Calculated properties

Calculations on ordered Ba₀.₇₅Sr₀.₂₅Ir (Pm, monoclinic) with DFT (r2SCAN) yield an energy of formation of -0.3 eV per atom. With vdW-DF-C09, we obtain for a two-dimensional structure of Sn₂InSbTe₅ (Cmc2₁, orthorhombic) (number of layers: 1) (remark: doubtful: it includes the strain energy of another functional's geometry) an energy of formation of -0.1 eV per atom. With DFT-PBEsol, we obtain for CaMgNi₃O₈ (Cm, monoclinic) an energy of formation of -1.5 eV per atom. With OFR2, we obtain for RuAl₁₂ (Im3̄, cubic) (remark: doubtful: it includes the strain energy of another functional's geometry) an energy of formation of -0.2 eV per atom.